- V<sub>3</sub>Rh<sub>2</sub>Pt in Imma, No. 74: r²SCAN magnetic moment 0.05 μ_B/atom
- Ni<sub>4</sub>Zn in R-3m, No. 166: r²SCAN magnetic moment 0.00 μ_B/atom
- AgNiBr4 in P2/m: r2SCAN+U+rVV10 magnetic moment 0.50 μ_B/atom
- CaCo(SeO<sub>4</sub>)<sub>2</sub> in R-3, No. 148: r2SCAN+U magnetic moment 0.25 μ_B/atom